DFT results

We ran LDA on NbO2 (niobium dioxide) (space group Pa-3, #205) and found that its density of states N(E) averaged over approximately E_F ± 0.4 eV is 0.843 states/eV per atom. When Zr3P4 (space group I-43d) is calculated with PBEsol, the density of states N(E) averaged over approximately E_F ± 0.4 eV is 0.240 states/eV per atom. We ran BEEF-vdW on TaSn4S6Se4 (space group P3m1, #156) and found that its density of states N(E) averaged over approximately E_F ± 0.4 eV is 0.218 states/eV per atom. We ran LDA on ZrMo3Se2Te6 (space group P3m1, #156) and found that its density of states N(E) averaged over approximately E_F ± 0.4 eV is 0.308 states/eV per atom. When Cd3Zn3SeTe5 (space group P2/m) (at 4.5 GPa) is calculated with r2SCAN, the density of states N(E) averaged over approximately E_F ± 0.4 eV is 0.326 states/eV per atom. When PdRu6Sn4 (space group P3m1, #156) is calculated with vdW-DF2, the density of states N(E) averaged over approximately E_F ± 0.4 eV is 1.084 states/eV per atom, the spin polarization near the Fermi level is -13.04 % and the maximum site-projected spin moment is 1.102 μ_B. We ran MS-PBEl on In2BiS4 (space group Imma, #74) (+3% [010] uniaxial strain) (remark: doubtful: the average over energy may be far from the value at the Fermi level itself, and can even change the other way) and found that its density of states N(E) averaged over approximately E_F ± 0.4 eV is 0.251 states/eV per atom. When HfW3Se5Te3 (space group P3m1, #156) is calculated with rVV10, the density of states N(E) averaged over approximately E_F ± 0.4 eV is 0.527 states/eV per atom, the G_VRH is 22.54 GPa, the VRH Young's modulus is 56.58 GPa, the C11 is 97.47 GPa, the C12 is 7.37 GPa and the C13 is 25.10 GPa. We ran PBEsol on Y3Ni3Zn2N2 (space group R-3m) and found that its density of states N(E) averaged over approximately E_F ± 0.4 eV is 0.493 states/eV per atom. We ran HSE06 on Mg12Zn2In3Ga (space group P-6, #174) and found that its density of states N(E) averaged over approximately E_F ± 0.4 eV is 0.344 states/eV per atom. When TiNb2WSe8 (space group Pmm2, #25) is calculated with HSE06+D3(BJ), the density of states N(E) averaged over approximately E_F ± 0.4 eV is 0.176 states/eV per atom, the spin polarization near the Fermi level is 20.07 % and the maximum site-projected spin moment is 0.489 μ_B. We ran PBEsol on ZrIrCuAl (space group P42/mmc) and found that its density of states N(E) averaged over approximately E_F ± 0.4 eV is 0.466 states/eV per atom and its configurational energy (F-43m ordering taken as zero) is 74.95 meV/atom.